{"compound": "Ru4Pt2NiAl7", "space_group": "C2/m", "method": "PBEsol", "average nearest-neighbor distance at the 8-coordinate Pt site [Å]": 2.606}